Computed values

We ran r2SCAN+rVV10 on lanthanum replacing hafnium paired with a vacancy of oxygen at the 180-degree domain wall on (110) in polar orthorhombic (Pca21) Hf<sub>0.5</sub>Zr<sub>0.5</sub>O<sub>2</sub> (flipped tetragonal pattern, in-register polar layers, cation layers alternate along c, pair at (0, 0, 0) and (0.25, -0.25, -0.25) of nonpolar parent cell, total charge +1, O site CN 3, DW area 74 Å²/pair) (remark: the defect changes its form as the wall passes) and found that its shortest bond of La (at its best place at the wall) is 2.22 Å, its Bader charge of La (at its best place at the wall) is 2.13 e, its shortest bond of La (in its preferred domain) is 2.21 Å and its Bader charge of La (in its preferred domain) is 2.13 e.